When the ordered In0.5Al0.5Cl2 (10-2) surface [P2_1/c] is calculated with DFT-r2SCAN, the γ_surf is 0.06 J/m².

We ran DFT-r2SCAN on Sr5Nb14O28 [P-6] and found that its magnetic moment is 0.00 μB/atom.

We ran DD-RSH-CAM with spin-orbit coupling on Li2Ba2AgAsTe2 [P3m1] and found that its calculated band gap is 1.20 eV.

When ordered Mg0.8Zn0.2Se [R3m] is calculated with r2SCAN+rVV10, the calculated direct gap E_g^dir is 2.54 eV.

When CsSiF5 [C2] is calculated with r2SCAN+rVV10, the shear modulus μ is 3 GPa and the Young's modulus (Y) is 8 GPa.

When tetragonal inverse spinel Zn2GeO4 is calculated with DFT-HSE06, the calculated direct gap E_g^dir is 3.73 eV. In experiments on Zn2GeO4 (R-3), the band gap is 4.9 eV (300 K).

We ran DFT-r2SCAN on Ba4SrH4(CN2)3 [P4/mbm] and found that its B_0 is 50 GPa.

We ran DFT-r2SCAN on LiIr2Ge [Fm-3m] and found that its average surface energy of the equilibrium crystal shape is 2.02 J/m², its ECS flatness is 1, its elongation of the crystal's equilibrium form is 1, its degree of sphericity of the equilibrium crystal habit is 0.98 and its formation energy E_f of 5 nm NPs is -0.233 eV per atom.

We ran DFT-r2SCAN on the PrErS3 (100) surface [P2_1/m] and found that its γ_surf is 0.79 J/m².

When the ordered Hf0.5Ti1.5N (010) surface [Amm2] is calculated with r2SCAN+rVV10, the E_vac − E_F is 3.70 eV.

We ran r2SCAN+rVV10 on In3Te2Se [I4/mmm] and found that its formation energy from the elements is -0.43 eV per atom.

We ran DFT-HSE06 on Na6SeS5 [P-62m] and found that its calculated direct gap E_g^dir is 2.13 eV and its calculated band gap in the presence of spin-orbit coupling is 2.07 eV.

When CuSc5O8 [C2] is calculated with DFT-HSE06, the atomic volume is 11.7 Å3/atom.

We ran r2SCAN+U on the Ca2Ni3O8 (310) surface [C2/m] and found that its adsorption energy of H2O at a cation site is -1.15 eV, its adsorption energy of NH3 at a cation site is -1.32 eV and its adsorption energy difference (H2O minus NH3) at a metal or metalloid cation site is 0.17 eV.

When the Mo2B9P13 (11-20) surface [R3m] is calculated with DFT-r2SCAN, the E_vac − E_F is 4.91 eV.

We ran DFT-r2SCAN on Ag3Ga3Te2O12 [Ia-3d] and found that its calculated direct gap E_g^dir is 0.51 eV.